DFT results

At the ωB97X-D3(BJ) level, the gas-phase ligand exchange Ta((CH3)3CN)(N(CH3)2)3 + SiH(CH3)3 → TaH((CH3)3CN)(N(CH3)2)2 + Si(CH3)3(N(CH3)2) shows a Ta-N distance (reacting bond in the first reactant) of 2.00 Å, a Ta-N Mayer bond order (reacting bond in the first reactant) of 1.06, a Hirshfeld charge on the Ta in the first reactant of 0.67 e, a Si-H distance (reacting bond in the second reactant) of 1.49 Å, a Si-H Mayer bond order (reacting bond in the second reactant) of 0.94 and a Hirshfeld charge on the Si in the second reactant of 0.36 e.
At the r²SCAN level, Pd on N's site in VN [P-6m2] (rich limits set by the pure elements or spontaneous vacancies, ignoring other compounds) (remark: not checked against measurements) shows a solution energy (V-rich, Pd from bulk Pd) of 7.20 eV and a solution energy (N-rich, Pd from bulk Pd) of 9.91 eV.
According to RPBE//rev-vdW-DF2, the reaction CHCHCCHC* → CHCHCCH* + C* on Rh(100) has an activation barrier from the adsorbed reactant of 1.06 eV.
According to r2SCAN+rVV10 on rev-vdW-DF2 geometries, an ordered monolayer of the carboxylic acid C13H26O2 (R-COOH → RCOO* + ½ H2, R = dodecyl) on pristine (111) facet of Ir (molecular coverage 4.49 nm⁻², 2 per periodic cell) (remark: this kind of calculation missed its lab check; such changes were mostly too negative) has a change in work function on coating of -2.01 eV.
At the HSE06 on r2SCAN geometries level, an O atom (bonded to 3 In; 2.64 Å from the defect) at an O vacancy holding two H (charge 0; as two H on metals; the missing O was bonded to 4 In; nearest metals In at 1.7 Å, In at 2.4 Å, In at 2.4 Å, In at 2.8 Å and Zn at 3.7 Å) in amorphous indium-zinc oxide (2:1 In:Zn) (remark: such values missed their lab check; a learned potential made the glass; includes a lasting rearrangement of the glass) shows a quadrupole coupling C_Q of ¹⁷O of 4.52 MHz.
According to DD-r2SCAN + one-dimensional multiphonon theory with HSE06 coupling, a nitrogen vacancy adjacent to a substitutional magnesium impurity at the gallium site in wurtzite GaN [P6_3mc] (spin-polarized, total moment 1 μB at charge state +1 and 0 μB at charge state 0) (remark: one charge is never the lowest (negative U); other routes probably dominate; such values missed their lab check badly, and real capture can be far faster) has a direct multiphonon capture cross-section at 300 K (electron capture at charge +1) of 1.2e-20 cm².
At the HSE06 level, a substitutional gallium impurity at the germanium site adjacent to a substitutional gallium impurity at the germanium site in tetragonal GeO2 (charge 0, spin 1, about Cs symmetry, nucleus: Ga with 6 O at 1.89 to 2.06 Å, part of the defect, 2.06 Å from the atom with the most spin) (remark: the isotropic part lacks core polarization) shows an isotropic ⁶⁹Ga hyperfine coupling a of -19.1 MHz and an axial ⁶⁹Ga hyperfine coupling b (A∥ = a + 2b) of 0.18 MHz.
At the LAK ΔSCF on r2SCAN geometries level, a Ga atom (neighbours O at 1.83, 1.83, 1.85 and 1.89 Å; nearest metal Ga at 2.85 Å; 3.35 Å from the defect) at interstitial H (charge +1; as a hydroxyl; nearest metals Zn at 2.4 Å, Ga at 2.5 Å, Ga at 2.8 Å, Ga at 2.8 Å and Ga at 2.9 Å) in amorphous gallium-zinc oxide (2:1 Ga:Zn) (remark: not checked against measurements; a learned potential made the glass; includes a lasting rearrangement of the glass; without the cell's charged background, about 0.2 eV higher per unit of positive charge) shows a core-level Ga 2p binding-energy shift (relative to its element's mean in the defect-free film) of 0.30 eV.
At the r2SCAN+rVV10//rev-vdW-DF2 level, cyclo[CH(SiCl3)CHCHCHCH]* dissociating to (Cp)* + SiCl3* on the scandium/silicon-terminated ScSi(010) surface (axes c < a < b) (remark: not checked against measurements) shows a reaction energy (each species adsorbed separately) of -2.30 eV.
According to HISS, C on N's site next to a vacancy of Al in wurtzite AlN [P63mc] (net spin 1 μB at charge -1 and 0 μB at charge -2) (remark: one charge is never the lowest (negative U); such barriers missed their lab check, and real ones can be far lower) has a Marcus capture barrier (electron capture at charge -1) of 2.49 eV and a Marcus capture barrier (hole capture at charge -2) of 1.28 eV.
According to ωB97M-V/SMD//B3LYP-D4 with no outer waters, [Ni(H2PO4)3(H2O)3]⁻(aq) (octahedral, triplet, ligand bound by 3 phosphoryl O, protonated at phosphoryl O ×6; ligand, in any protonation state: phosphate) has a lowest Wiberg bond order from Ni to the ligand's phosphoryl O of 0.17, a highest Wiberg bond order from Ni to the ligand's phosphoryl O of 0.18, a lowest Wiberg bond order from Ni to water of 0.15 and a highest Wiberg bond order from Ni to water of 0.16.
According to harmonic transition-state theory on RPBE//rev-vdW-DF2, the reaction AlH2(dmap)* → AlH2* + dmap* on Al/Cu-terminated θ-CuAl2(101) (dmap: 1-dimethylamino-2-propoxide) (remark: the barrier may be far too high, as the path may not begin at the reactant's lowest pose; DFT didn't follow the whole path) has a log10 of the backward rate constant in s⁻¹ (300 °C, per site at unit coverages) of 8.8 and a log10 of the reaction probability per collision from the gas (300 °C) of -8.8.
According to r²SCAN, a suspended 0.63 nm diameter [110]-oriented nanowire of Os2Al3 [I4/mmm] (10 atoms per unit cell, composition Al6Os4, T = 300 K, transport along the wire axis) (remark: not checked against measurements; magnetic here, unlike the bulk, perhaps spuriously; functionals differ widely on its moments; another spin state competes) has a ballistic conductance (Fermi level shifted by -0.2 eV) of 2.88 G₀, a ballistic conductance (Fermi level shifted by -0.1 eV) of 2.99 G₀, a ballistic conductance (Fermi level shifted by +0.1 eV) of 3.25 G₀ and a ballistic conductance (Fermi level shifted by +0.2 eV) of 3.99 G₀.
At the r²SCAN level, vacancy-mediated migration of calcium in Au [Fm-3m] (substitutional on the Au site, paired with V_Au) shows a Bader charge of Ca (at the transition state) of 1.40 e, a magnetic moment of Ca (at the transition state) of 0 μB, a relaxation volume (at the transition state) of 3.4 Å³ and a shortest Ca-Au distance (at the transition state) of 2.92 Å.
At the RPBE on rescaled rev-vdW-DF2 geometries level, interstitial oxygen just below the silicon-terminated (011) surface of PtSi (cell axes with b < a < c, 1.3 O/nm², most stable site 2.37–4.73 Å below the surface) (remark: the same calculation in rev-vdW-DF2 missed its lab check on pure metals; reference state: metastable, as a structure with a displaced host atom lies lower) shows an energy relative to O on the surface of 2.34 eV.
According to r2SCAN+rVV10//rev-vdW-DF2, the reaction SiH3Cl* → SiH2Cl* + H* on Si-terminated MnP-type RhSi(011) (axes b < a < c) precovered with 4.4 PF3 per nm² (simulation cell of 1.58 nm² in the surface plane) (remark: the same calculation in rev-vdW-DF2 missed its lab check on clean surfaces' barriers; an adsorbed state may be short-lived; the top lies below the separated reactants or products) has an activation barrier from the adsorbed reactant of -0.04 eV.
According to r2SCAN-D4//ωB97X-D3(BJ), the gas-phase dissociative ionization e⁻ + WCl5(NMe3) → WCl4(NMe3) + Cl⁺ + 2 e⁻ (remark: not checked against measurements) has a thermochemical threshold energy at 0 K of 15.76 eV.
At the HSE06-D3(BJ)//r2SCAN+rVV10 level, the reaction Co* + 2 F* + Hhfac(g) → Co vacancy + CoF(hfac)(g) + HF(g) at a top Co atom (originally bonded to 5 F) on CoF2(110) (1.25 nm² cell) (remark: r2SCAN+rVV10 missed its lab check on which materials etch) shows an overall reaction energy per atom removed of 3.43 eV.
At the r²SCAN level, interstitial O in zinc-blende InP [F-43m] (charge 0, C1 but nearly Cs symmetry, local vibrational mode: the highest of 5 found about its light atoms, mainly a stretch of P-O) (remark: the defect has a further local mode, which wasn't calculated) shows an isotope shift of the harmonic wavenumber (¹⁸O in place of ¹⁶O at the defect's O) of -40.3 cm-1.
According to r2SCAN ΔSCF on r2SCAN+rVV10 geometries, an N atom (in C10H31N5Ta; bonded to H, 2 C and Ta) of reacted Ta(NMe2)5 (turned into C10H31N5Ta (with H from the slab, on O)) on amorphous SiO2 with a surface OH density of 4.1 nm⁻² (coverage 0.69 × 10¹⁴ cm⁻²) (remark: not checked against measurements; one small patch, and a learned potential made the glass; the surface is metastable, as it has a lower form; other products may be lower) has a core-level N 1s binding-energy shift (relative to N bonded to 2 C and Ta in gaseous Ta(NMe2)5, a mean over 5 such atoms) of 2.05 eV, an initial-state part of the N 1s shift (relative to N bonded to 2 C and Ta in gaseous Ta(NMe2)5, a mean over 5 such atoms) of 2.04 eV and a final-state (screening) part of the N 1s shift (relative to N bonded to 2 C and Ta in gaseous Ta(NMe2)5, a mean over 5 such atoms) of 0.01 eV.
At the LC-ωPBE-D3(BJ)/SMD//B3LYP-D4 level, the reaction of H3PO4 with AlF2(H2O)–NHAl(OH)2(H2O) (model compound for AlN) that cleaves the Al–N linkage in aqueous solution (3 additional explicit H₂O, etchant at 1 mol L⁻¹, path starting with binding of the new group at the metal center) (remark: this method missed its lab check; rough, as its top isn't a saddle; the metal has fewer neighbors than in many solids, so may react far more easily than its film; the metal may hold too few waters; ωB97M-V's barriers on metals are below measured ones; forms with a further bridge, which can be much lower, were left out) shows a Gibbs energy barrier at 25 °C (largest rise from the reactants or any minimum reached first) of 58.9 kJ/mol and a log10 of the Eyring rate per bond in s⁻¹ (25 °C, 1 mol/L of etchant) of 2.5.
According to TASK on r2SCAN geometries, ZnO (P63mc) with Nb on 1.39% of the Zn sites (5.9×10²⁰ cm⁻³) (periodic array of neutral dopants, at the undoped r2SCAN lattice, site symmetry m, no spin-orbit coupling) (remark: the same calculation in HSE06 missed its lab check; another form is close in energy, and other methods may prefer it) has a rise of the absorption edge (undoped host with as many electrons in rigid bands) of 1.281 eV, an optical effective mass (undoped host with as many electrons in rigid bands) of 0.460 m_e and a unscreened plasma energy (undoped host with as many electrons in rigid bands) of 1.88 eV.
At the HISS + one-dimensional multiphonon theory with HSE06 coupling level, a substitutional carbon impurity at the oxygen site in MgO [Fm-3m] (total magnetization (μB): 1 for q = +3, 2 for q = +2, metastable minimum for q = +3) (remark: it has rearranged away from the named sites; one charge is never the lowest (negative U); one vibration describes it poorly; the repulsion is overstated; such values missed their lab check badly, and real capture can be far faster) shows a direct multiphonon capture cross-section at 300 K (hole capture at charge +2) of 3.2e-22 cm².
At the r2SCAN on r2SCAN+rVV10 geometries level, a C atom (bonded to 3 H and C; one of 4 alike) of intact adsorbed Si(OEt)4 on clean monoclinic HfO2(-111) surface (coverage 0.76 × 10¹⁴ cm⁻²) shows a Bader charge of C (ground state) of 0.08 e, a Bader charge of C (with the core hole, counting its charge) of -1.13 e, an adsorbate's gain of Bader electrons with the core hole (which overstates the charge transfer) of 0.10 and a range of the initial-state C 1s shifts over the like atoms (highest less lowest) of 0.17 eV.
According to transition-state theory with Eckart tunneling on r2SCAN-D4//ωB97X-D3(BJ), the gas-phase oxidative addition of CH3OH to Ru(CH2CHCHCH2)(CO)2 to form RuH(CH2CHCHCH2)(CH3O)(CO)2 (remark: the same calculation in ωB97M-V missed its lab check on rates; part of the path wasn't followed, so the barrier may be higher; may be far slower at low pressure) has a log10 of the rate constant in cm³ molecule⁻¹ s⁻¹ (100 °C, high-pressure limit) of -25.0, a log10 of the rate constant in cm³ molecule⁻¹ s⁻¹ (200 °C, high-pressure limit) of -22.9, a log10 of the rate constant in cm³ molecule⁻¹ s⁻¹ (300 °C, high-pressure limit) of -21.5 and a log10 of the rate constant in cm³ molecule⁻¹ s⁻¹ (400 °C, high-pressure limit) of -20.5.
According to ωB97M-V/SMD//B3LYP-D4, cleavage of the Si–C bond of Si(OH)F2–CH3, a molecular model of a low-κ organosilicate dielectric, by a pair of HF molecules in water (with 3 extra water molecules treated explicitly, 1 mol L⁻¹ preassembled etchant, via an associative pathway) (remark: this method missed its lab check; the change with temperature is unreliable; B3LYP-D4 and ωB97M-V disagree, so the saddle may be misplaced) has a Gibbs energy barrier at 80 °C (largest rise from the reactants or any minimum reached first) of 147.9 kJ/mol and a log10 of the Eyring rate per bond in s⁻¹ (80 °C, 1 mol/L of preassociated etchant) of -9.0.
According to rev-vdW-DF2, solid C12H28GeN2S2Te (SMILES CN(C)CC(C)(C)[S][Ge]1([Te-])[S]C(C)(C)C[N+]1(C)C) (molecular solid crystallizing in P21/c, primitive cell containing 4 formula units) (remark: this method missed its lab check on differences between like compounds; this functional's sublimation energies depend on the pseudopotentials) has a static sublimation energy (no vibrations) of 142.3 kJ/mol, a sublimation enthalpy at 298 K (estimated as the static energy minus 2RT) of 137.3 kJ/mol, an energy to separate the crystal into unrelaxed molecules of 146.9 kJ/mol and an energy change of a free molecule on relaxing from its shape in the crystal of -4.6 kJ/mol.
According to HSE06, a substitutional platinum impurity at the gallium site in zinc blende GaP [F-43m] has a distance from the Pt atom to its nearest neighbour, P (charge -2) of 2.31 Å, a displacement of the Pt atom from the lattice site (charge -2) of 0.08 Å, a distance from the Pt atom to its nearest neighbour, P (charge -3) of 2.27 Å and a displacement of the Pt atom from the lattice site (charge -3) of 0.02 Å.
According to HSE06, an O vacancy near the interface of SiO2 on the polar faces of 4H-SiC (model 3) (0.8 Å into the amorphous SiO2 from interface 1, the Si face, (0001), of 4H-SiC against SiO2) (remark: one site in one model; shallow levels aren't counted) has a stable charge across the gap of 4H-SiC of 0.00 e.
According to rev-vdW-DF2, MoO2Br2 on Mo(321) with 16.2 preadsorbed B atoms per nm² (simulation cell of 1.11 nm² in the surface plane) (remark: this method missed its lab check on clean surfaces; it may split as it lands; an adsorbed state may be short-lived; the search may have missed a lower arrangement of the layer) has a change in adsorption energy from the clean surface (positive if weaker) of 2.99 eV.
According to PBE0-D3(BJ)/SMD//B3LYP-D4 with 12 explicit outer waters, the reaction [Zr(OH)4(H2O)2] + C6H9NO6 ⇌ [Zr(C6H6NO6)(OH)(H2O)3] + 2 H2O in aqueous solution (ligand, in any protonation state: nitrilotriacetate) (remark: not checked against measurements, and ωB97M-V/SMD's mean absolute error on binding constants is 2.5 log units; a structure keeps a stray imaginary mode) has a log10 of the equilibrium constant at 25 °C of 19.4.
At the r2SCAN on r2SCAN+rVV10 geometries level, a free-standing (010) film of 6 cation layers cut from antipolar orthorhombic (Pbca) ZrO2 (indexed on a 10.1 × 5.3 × 5.1 Å cell, with 5 H2O taken up on each face per 51 Å² cell) (remark: the same calculation in r2SCAN+rVV10 missed its lab check; the bare film is only metastable) shows an energy change from the bare film (per H2O taken up, negative if favorable) of -1.278 eV.